{"compound": "rock-salt TiC", "space_group": "#225", "method": "derived from the RPA on formation and cohesion (on r2SCAN's orbitals)", "RPA heat of formation per unit mass [kJ/g]": 2.917}
{"compound": "Fe9Co7", "space_group": "#221", "method": "derived from the RPA on formation and cohesion (on r2SCAN's orbitals)", "RPA heat of formation per unit mass [kJ/g]": 0.176}